[r2SCAN meta-GGA] Sr7CaPt2O12(10-11) (space group R32, No. 155), O-terminated, with 2 Sr beneath, from the bulk band edges: ionization energy = 2.97 eV
[HSE06 hybrid DFT] C8H4F3N (space group P21/c, No. 14), O_F center, site multiplicity 4, Wyckoff letter e, coordinates 0.44 0.51 0.36: transition level above valence band (+1/0) = 0.31 eV, transition level below conduction band (+1/0) = 4.46 eV, transition level above valence band (0/-1) = 1.95 eV, transition level below conduction band (0/-1) = 2.82 eV
[r2SCAN meta-GGA] corundum (Al2O3), Si_Al-Zn_Al (remark: some electrons of Si_Al–Zn_Al(-4) may be the host's own; Si_Al–Zn_Al(-4) may not be converged; some electrons of Si_Al(-3) may be the host's own): binding energy (positive if they attract) (Si_Al(-3) + Zn_Al(-1) → Si_Al–Zn_Al(-4)) = -0.60 eV
[HSE06 hybrid DFT] InGaZnO4 (space group P2/m, No. 10), Al_Ga-Va_O, alloy in an ordered configuration: metastable transition level above valence band (+2/+1) = 2.85 eV, metastable transition level below conduction band (+2/+1) = 0.13 eV, metastable transition level above valence band (+1/0) = 2.23 eV, metastable transition level below conduction band (+1/0) = 0.75 eV
[HSE06 hybrid DFT] Sb2TeSe2 (space group R-3m), (0001) surface, ending in Se over Sb, from the bulk band edges: electron affinity = 4.68 eV
[r2SCAN meta-GGA] ordered Mg0.25Zn0.75Se (space group I-42m, No. 121): volume = 23.6 Å³ per atom
[HSE06 hybrid DFT] Tb2CuGe4O12(010) (space group P-1, No. 2), O-terminated, with Ge, O and O beneath, from the bulk band edges (remark: 4f levels left out): ionization energy = 8.82 eV
[HSE06 hybrid DFT] Sc3AlO6(21-34) (space group R-3, No. 148), ScO-terminated, with ScO2 beneath, from the bulk band edges: electron affinity = 0.72 eV
[HSE06 hybrid DFT] Sc2O3 (space group Ia-3), Cl migration by the interstitial mechanism, bixbyite, charge +1: migration barrier (in all three dimensions) = 2.03 eV
[HSE06 hybrid DFT] MgPdPt2O6 (space group Cmmm), Er on Pd's site (remark: further charges may be stable; 4f levels left out): transition level above valence band (+1/0) = 1.76 eV, transition level below conduction band (+1/0) = 0.40 eV
[PBE0] beta-Si3N4, Al_Si-O_N (remark: the host may rearrange around Al_Si–O_N(-2)): transition level above valence band (0/-2) = 5.12 eV
[r²SCAN+rVV10 with HSE06 band edges] Sr2ZnP2 (space group Cmc21, No. 36), Zn_P center, Wyckoff site 4a, (x, y, z) = (0, 0.17, 0.72), atomic chemical potentials minimizing the defect formation energy (remark: further charges may be stable): formation energy with Fermi level in mid gap = 1.72 eV
[r²SCAN+rVV10 with HSE06 band edges] Ba2GeTe2Se2 (space group P21/m), Sb on Ge's site, in the growth that favours it most: formation energy with Fermi level at valence band top (charge +1) = 0.30 eV, formation energy with Fermi level at valence band top (charge 0) = 0.79 eV, formation energy with Fermi level at valence band top (charge -1) = 1.59 eV
[r²SCAN with HSE06 band edges] Tm4O4(BO3)Cl (space group P21/c), Mg on Tm's site, site 4e at 0.32 0.61 0.78 (remark: further charges may be stable; 4f levels left out): transition level above valence band (0/-1) = 1.51 eV, transition level below conduction band (0/-1) = 5.02 eV
[r²SCAN with HSE06 band edges] AgAsTeO6 (space group P-31c, No. 163), O_i center, equilibrated with the crystal's decomposition phases (remark: further charges may be stable): formation energy with Fermi level in mid gap = 2.67 eV
[r2SCAN meta-GGA] Zr3Au2Al(111) (space group Fd-3m, No. 227), terminated by half a plane of Al, with Au beneath: work function = 4.17 eV
[r²SCAN with HSE06 band edges] Li4P2S6 (space group P-3m1), S vacancy, site 6i at 0.44 0.56 0.75 (remark: further charges may be stable): emission width at 300 K (electron capture at charge +1) = 0.58 eV
[r²SCAN+rVV10] Ge0.893Sn0.107S (space group Pnma), random alloy: volume = 21.5 Å³ per atom
[r2SCAN meta-GGA] Al4SnO7(100) (space group Pmn21, No. 31), SnO-terminated, with AlO beneath and, on the other side, AlO-terminated, with O beneath: mean surface energy = 1.06 J/m², empty surface states below conduction bottom = 0.57 eV, mean tensile surface stress averaged over directions = -0.4 N/m
[r²SCAN+U] Fe(SeO3)F(010) (space group P21/c, No. 14), terminated by F (out of O2F), with half a plane of Fe, Se, O, O2F, 2 O (out of O2F) and O beneath: outer atoms move out from slab middle (F) = -0.22 Å
[r2SCAN meta-GGA] In2Ti2O7 (space group C2/m), (111) surface, ending in O over O and In: outer atoms move out from slab middle (O) = -0.05 Å
[r²SCAN with HSE06 band edges] Ag2GaAlS4 (space group I-4, No. 82), Si_Ga center, at the defect's most favorable μ limit (remark: further charges may be stable): formation energy with Fermi level at valence band top (charge +1) = -0.86 eV, formation energy with Fermi level at valence band top (charge -1) = 4.38 eV
[r2SCAN meta-GGA] WRu3(001) (space group Pmmn, No. 59), terminated by 2 Ru, with WRu beneath: work function = 4.70 eV
[HSE06 hybrid DFT] c-BN, Va_N-H_i (remark: v_N–H_i can rearrange into a lower defect; v_N can rearrange into a lower defect): binding energy (positive if they attract) (v_N(+1) + H_i(0) → v_N–H_i(+1)) = 4.05 eV, binding energy (positive if they attract) (v_N(+1) + H_i(-1) → v_N–H_i(0)) = 4.63 eV
[HSE06 hybrid DFT] ZnTaO3F (space group P-1, No. 2), Cl_O center, Wyckoff position 2i (0.21, 0.38, 0.9): transition level above valence band (+1/0) = 4.88 eV, transition level below conduction band (+1/0) = 1.10 eV
[r2SCAN meta-GGA] Zr3NiO(010) (space group Cmcm, No. 63), terminated by half a plane of O, with Zr beneath: outer atoms move out from slab middle (O) = -0.27 Å
[r²SCAN with HSE06 band edges] zinc-blende ZnS, Va_S center: zero phonon line (hole capture at charge +1) = 1.99 eV, relaxation energy (hole capture at charge +1) = 1.19 eV, mean phonon energy (hole capture at charge +1) = 17 meV, lower bound on the Huang Rhys factor (hole capture at charge +1) = 71.7, classical barrier to nonradiative capture (hole capture at charge +1) = 0.13 eV, emission peak if radiative (hole capture at charge +1) = 0.80 eV
[r²SCAN with HSE06 band edges] Ag7PS6 (space group P213), interstitial H, in the growth that favours it most: formation energy with Fermi level at valence band top (charge +1) = -0.13 eV, formation energy with Fermi level at valence band top (charge -1) = 2.83 eV
[r2SCAN meta-GGA] high-temperature Ru2Ge3(001), terminated by 2 Ge, with Ru beneath, from the bulk band edges: electron affinity = 3.82 eV
[HSE06 hybrid DFT] chalcopyrite AgGaSe2(110) (space group I-42d, No. 122), Se-terminated, with AgGa beneath, from the bulk band edges: electron affinity = 4.63 eV
[r2SCAN meta-GGA] ordered Hf1.5Zr0.5Ga(111) (space group Fmm2, No. 42), Hf-terminated, with Ga, Hf and Hf beneath: work function = 3.72 eV
[HSE06 hybrid DFT] sulvanite Cu3NbS4, H_i center (remark: further charges may be stable): transition level above valence band (+1/-1) = 1.62 eV, transition level below conduction band (+1/-1) = 1.01 eV